Computed values

| Compound | Symmetry | Functional | Net magnetic moment [μB/atom] |
|---|---|---|---|
| KCu4Se4 | Cmmm, No. 65 | r²SCAN+rVV10 | 0.00 |
| NiMn2Se4 | C2/m | r²SCAN+rVV10 | 0.86 |
| wolframite InTaO4 | P2/c | r2SCAN | 0.00 |
| Fe3Co3RhAs | R-3m | r2SCAN | 1.95 |
| VNiAs2 | Pnma, No. 62 | r2SCAN | 0.00 |
| Na3Au | P63/mcm | PBE | 0.00 |
| Cs3TlV2O6F2 | P-3m1, No. 164 | r²SCAN+rVV10 | 0.00 |
| NaMgSb | R-3m | optB86b-vdW | 0.00 |
| TiVClF5 | P1, No. 1 | r²SCAN+U | 0.38 |
| LiCoBO3 | Cc, No. 9 | r2SCAN | 0.00 |
| YTiB4 | P6/mmm, No. 191 | r2SCAN | 0.00 |
| Mn3S4 | Cmmm, No. 65 | r2SCAN | 0.00 |
| NaBTeO5 | Cc, No. 9 | r2SCAN | 0.00 |
| KCuCoF7 | Imma, No. 74 | r²SCAN+U | 0.20 |
| Cs2BeMn2Te4 | Ibam | r²SCAN+rVV10 | 0.00 |
| Cs2HfO3 | Cmcm, No. 63 | B3LYP | 0.00 |